PBEsol gives ZnNiLa2 (space group #225) a lowest zone-center optical phonon frequency (negative if imaginary) of 33.56 cm^-1.
PBEsol gives Zr2Si2TeSe (space group #99) (-2% biaxial strain parallel to (110)) a lowest zone-center optical phonon frequency (negative if imaginary) of 97.38 cm^-1.
PET-OMAD-S (machine-learned potential) gives ScGe2TaO6 (space group #38) a lowest zone-center optical phonon frequency (negative if imaginary) of 80.26 cm^-1.
r2SCAN gives MnNa2I5Br (space group #107) a lowest zone-center optical phonon frequency (negative if imaginary) of -34.71 cm^-1.
HSE06 gives Ag2BiGaSe4 (space group I-4) a lowest zone-center optical phonon frequency (negative if imaginary) of 23.45 cm^-1.
PET-OMAD-S (machine-learned potential) gives Ag2CuSr3As3 (space group #155) (-1% biaxial strain parallel to (10-10)) a lowest zone-center optical phonon frequency (negative if imaginary) of 61.08 cm^-1.
HSE06+D3 predicts that CIN (space group R3m) (at 2 GPa) has a lowest zone-center optical phonon frequency (negative if imaginary) of 164.1 cm^-1.
SevenNet-l3i5 (machine-learned potential) predicts that Bi3Ba6IBr2 (space group #12) (in the Sr6Bi3IBr2 lattice) has a lowest zone-center optical phonon frequency (negative if imaginary) of 39.64 cm^-1.